compound; system; theory; remark; distance from the B atom to its nearest neighbour, O (charge -2) [Å]; distance from the B atom to its nearest neighbour, O (charge -3) [Å]
YAG (yttrium aluminum garnet); B interstitial defect; r²SCAN; this charge state isn't settled; 1.49; 1.55